DFT results

- Sr<sub>3</sub>Nb<sub>4</sub>O<sub>12</sub> (space group Pnma): DFT-r2SCAN net moment 0.00 μB/atom
- SrSnF<sub>6</sub> (space group R-3): rev-vdW-DF2 energy of formation -3.15 eV/atom
- CdAl<sub>6</sub>As<sub>4</sub>Se<sub>4</sub> (space group F-43m): r2SCAN+rVV10 energy of formation -0.70 eV/atom
- BaLaPd<sub>2</sub>As<sub>2</sub>O<sub>2</sub> (space group Pmma): DFT-r2SCAN energy of formation -1.83 eV/atom
- Ag<sub>3</sub>Hg<sub>2</sub>Al<sub>3</sub>Te<sub>8</sub> (space group P-4): r2SCAN+rVV10 density 6.05 g/cm³, energy above competing phases 6 meV/atom, cohesive energy 2.97 eV/atom
- TlLa<sub>15</sub>BiIn<sub>15</sub>O<sub>48</sub> (space group P1): DFT-HSE06 theoretical band gap 2.06 eV
- YZnF5 (space group C2/c): DFT-r2SCAN energy of formation -3.61 eV/atom
- W<sub>8</sub>MnAl (space group Cmmm): DFT-r2SCAN volume 15.5 Å³/atom
- NiFeTi3Mo17S39 (space group P1): DFT-r2SCAN energy of formation -0.95 eV/atom
- Pb<sub>10</sub>Ir<sub>6</sub>O<sub>27</sub> (space group R3m): DFT-r2SCAN bulk modulus 135 GPa
- Sr<sub>4</sub>OsN<sub>4</sub> (space group P-1): DFT-r2SCAN volume 17.9 Å³/atom
- Cs<sub>4</sub>Co<sub>2</sub>VReN<sub>7</sub> (space group P-1): DFT-r2SCAN net moment 0.00 μB/atom
- TiNb<sub>2</sub>S<sub>9</sub> (space group P2<sub>1</sub>/m): r2SCAN+rVV10 energy of formation -1.03 eV/atom
- TiNbAl<sub>5</sub>Si (space group P4/mmm): DFT-r2SCAN volume 15.3 Å³/atom
- AlZrTaO<sub>6</sub> (space group P321): DFT-r2SCAN shear modulus 107 GPa, Young's modulus 278 GPa
- Ba<sub>3</sub>MnTa<sub>2</sub>O<sub>9</sub> (space group P-3m1): DFT-HSE06 theoretical band gap 3.46 eV